When SnPb3Ge4 (Amm2, No. 38) is calculated with PET-MAD-S 1.6 (machine-learned potential), the Hill shear modulus is 18.96 GPa, the Young's modulus E in the Hill approximation is 50.07 GPa, the maximum zone-centre vibrational frequency of the computational cell is 209.0 cm-1, the ν_H is 0.321, the longitudinal wave speed c_L in a polycrystal is 3.247 km/s and the polycrystalline transverse sound velocity is 1.669 km/s.

We ran DFT-r2SCAN on Ge substituting for N in cubic Hf3N4 (I-43d) (1 in 16) and found that its computed largest E_g near the Fermi energy is 0.575 eV and its computed HOMO-LUMO gap is 0.000 eV. Measurements on undoped Hf3N4 (cubic (c-Hf3N4), I-43d) find a band gap of 1.8 eV.

When BaGaAu4 (P6/mmm, No. 191) is calculated with DFT (LDA), the V/N is 22.0 A^3/atom.

When the (10-10) surface of Co2AlSi2 (P-3m1) (10.2 Å film) is calculated with MACE-MPA-0 (machine-learned potential), the specific surface energy is 2.12 J/m2.